First-principles data

formula, system, method, remark, NQCC C_Q for ¹⁷O [MHz], η (EFG)
underdense amorphous InGaZnO4 of density 5.24 g/cm³, "O atom (neighbours Ga at 1.84 Å (which has 4 O), Zn at 1.94 Å (4 O), In at 2.08 Å (5 O); 3.29 Å from the defect) at an O vacancy (charge 0; the missing O was bonded to 1 In, 1 Ga and 1 Zn; nearest metals Zn at 1.6 Å, Ga at 1.8 Å, In at 2.5 Å, Zn at 2.6 Å and In at 3.1 Å)", HSE06 on r2SCAN geometries, such values missed their lab check; a learned potential made the glass, 4.58, 0.38